DFT results

perovskite TaKO<sub>3</sub>, uniaxial ε_[001] = -4.5%, ε<sub>⊥</sub> = 0 | r2SCAN | energy relative to the unstrained cell 44.68 meV/atom | uniaxial stress, positive in tension -26.54 GPa
NaCl-type ScAs, (001) biaxial strain, ε = +1% | PET-OMAD-S (machine-learned potential) | energy relative to the unstrained cell 2.679 meV/atom | mean in-plane stress, positive in tension 2.102 GPa
Sc<sub>3</sub>MgB<sub>8</sub> (P6/mmm) | PBEsol | elastic Debye temperature 1104 K
HfTi<sub>2</sub>CN<sub>2</sub> (P3m1) | PBEsol | elastic constant C33 498.9 GPa | elastic constant C44 208.8 GPa | Drude plasma energy (mean over directions) 5.960 eV | Drude plasma energy (in the basal plane) 6.135 eV | Drude plasma energy (along c) 5.595 eV | resistivity times mean free path, ρλ (mean over directions) 9.013 10⁻¹⁶ Ω m²
GaSb, P = 2 GPa | PET-OMAD-S (machine-learned potential) | volume 27.4 Å³/atom
hexagonal WSi2 (P6422) | SCAN | calculated band gap 0.31 eV; vs measured: WSi2 (hexagonal, P6222): band gap 0.4 eV (film, from temperature dependence of resistivity, resistivity versus temperature)
BaRh2 (Fd-3m) | LDA | density of states within about 0.2 eV of the Fermi level 1.292 states/eV per atom | largest spin moment on one atom 0.000 μB
rhombohedral Sb (R-3m), +2% biaxial strain parallel to (0001), zero out-of-plane strain | r2SCAN | Drude plasma energy (mean over directions) 2.343 eV | Drude plasma energy (in the basal plane) 2.667 eV | Drude plasma energy (along c) 1.497 eV | resistivity times mean free path, ρλ (mean over directions) 85.20 10⁻¹⁶ Ω m² | resistivity times mean free path, ρλ (in the basal plane) 67.81 10⁻¹⁶ Ω m² | resistivity times mean free path, ρλ (along c) 174.9 10⁻¹⁶ Ω m²